Computed values

## H interstitial in 1:4:1 (In:Ga:Zn) amorphous In-Ga-Zn oxide, structure 8, 174 atoms per cell, EF = EC, μ = ½E(H2)
DD-PBE0 results
remark: a learned potential made the glass; not checked against measurements
lowest defect formation energy over all sites, charge state +1: -0.27 eV
formation energy at the most stable site in charge state -1 (hydride only at charge -1): 0.00 eV

## Si2H6 adsorbed on bare NiSi(010), in the setting Pnma, whose b is the shortest axis, coverage 0.89 per nm², intact
RPBE results
remark: not checked against measurements; the thin slab distorts; the surface is metastable, as it has a lower form; at best metastable, as a reacted form is lower in r2SCAN+rVV10
adsorption energy (negative if bound): -0.70 eV

## Ta in Im-3m, free-standing 1.09 nm diameter [110] nanowire, 24 atoms per repeat, 300 K, current along the wire
r²SCAN results
remark: not checked against measurements; magnetic here, unlike the bulk, perhaps spuriously; functionals differ widely on its moments
Sharvin conductance at a Fermi-level offset of -0.2 eV: 6.57 G₀
Sharvin conductance at a Fermi-level offset of -0.1 eV: 6.77 G₀
Sharvin conductance at a Fermi-level offset of +0.1 eV: 7.46 G₀
Sharvin conductance at a Fermi-level offset of +0.2 eV: 6.71 G₀

## GaAl7N8 in Cm, point defect Ru_i, ordered alloy
r2SCAN with HSE06 band edges results
remark: a lower state may be missing
most positive thermodynamically stable charge state: 3 e
lower end of the stable charge-state range: -2 e

## a free-standing (101) film of 8 cation layers cut from polar orthorhombic (Pca21) Hf0.5Zr0.5O2, polar axis c, Hf and Zr in alternate planes, with 2 H2O taken up on each face per 37 Å² cell
one-shot HSE06 on r2SCAN+rVV10 orbitals and geometries results
remark: not checked against measurements; it may have no barrier to the lower form; sensitive to the arrangement of H; only metastable
change in ionization potential relative to the bare film (from the bulk VBM, averaged over both surfaces): -0.27 eV

## (101)-oriented α-cristobalite SiO2 with a single-silanol surface concentration of 4.9 × 10¹⁴ cm⁻², surface O atom (bonded to H and Si, and to Hf of the adsorbate; level with the adsorbate-free surface's top heavy atom) beside the adsorbed product of the step Hf-O-H* + GaMe3 → Hf-O-GaMe2* + CH4 (earlier: HfCl4 binds at O-H and loses Cl as HCl, then H2O replaces the grafted group's Cl with OH, releasing HCl (three times)), surface coverage 0.61 nm⁻²
PBEsol ΔSCF on r2SCAN+rVV10 geometries results
remark: its lab check passed, but had no case like this; the product may have lower forms
O 1s binding energy (referenced to the vacuum level of the adsorbate-free surface, calibrated to one measured line): 539.56 eV
O 1s chemical shift referenced to the substrate's own O 1s line: 1.62 eV

## HfSiO4 in I4_1/amd, (V_Si + H_i) complex, charge -3, C1 but nearly Cs symmetry, local vibrational mode: the only one, mainly a stretch of O-H
r²SCAN results
remark: the neighbours' giving way would lower it by roughly 1%
anharmonic fundamental frequency in the independent-mode approximation: 3202 cm^-1
anharmonic wavenumber of the first overtone: 6153 cm^-1
anharmonic fundamental wavenumber with deuterium substituted for hydrogen: 2381 cm^-1
anharmonic isotopic frequency ratio ν_H/νD: 1.345
relative anharmonic shift from the harmonic wavenumber: -6.7 %

## amorphous InGaZnO4 of low density (5.24 g/cm³), Ga atom (bonded to 4 O; 2.02 Å from the defect) at an O vacancy (charge +2; the missing O was bonded to 2 Ga and 1 Zn; nearest metals Ga at 1.8 Å, Ga at 2.0 Å, Zn at 2.3 Å, Zn at 3.0 Å and Zn at 3.7 Å)
r²SCAN results
remark: not checked against measurements; a learned potential made the glass; includes a lasting rearrangement of the glass; without the cell's charged background, about 0.2 eV higher per unit of positive charge; with the core hole its sign may differ
initial-state Ga 1s binding energy relative to the average for gallium in the defect-free film: -0.03 eV
Ga 1s BE shift (initial state only, same atom, defective minus pristine): -0.09 eV

## HfF4 on hydroxylated monoclinic ZrO2(-111) with 4.5 bridging OH per nm², associative (non-dissociative) adsorption at 0.75 nm⁻²
r2SCAN+rVV10 results
remark: a bond of the surface opens
Bader net charge on the adsorbed molecule or its fragments: -0.17 e
shift in the local vacuum level above the surface upon adsorption: 0.82 eV

## AlMe3 adsorbed on bare Cu(100), associative (non-dissociative) adsorption at 0.99 nm⁻²
r2SCAN+rVV10 results
remark: this method missed its lab check
binding energy relative to ½ Al2Me6(g) (negative = more stable than the free dimer): -0.84 eV

## wurtzite AlN with Zn on 4.17% of the cation sites and Sn on 4.17% of the cation sites, stress-free, one quasi-random Al44Zn2Sn2N48 cell, single domain
HSE results
remark: not checked against measurements
elastic stiffness constant C11: 390 GPa
elastic stiffness constant C12: 138 GPa
elastic stiffness constant C13: 108 GPa
elastic stiffness constant C33: 370 GPa
elastic stiffness constant C44: 115 GPa

## dissociative electron ionisation of an isolated CF3SO3H molecule into SO2(OH)⁺, neutral CF3 and 2 outgoing electrons, parent molecule: trifluoromethanesulfonic acid
ωB97M-V//ωB97X-D3(BJ) results
remark: not checked against measurements
reaction threshold energy from thermochemistry at 0 K: 12.47 eV